Cs2TlGaF6 (Fm-3m): theory against experiment

Lattice constant a. In the lab it is 9.182 Å (cubic elpasolite). Calculations give 9.349 Å with PBE.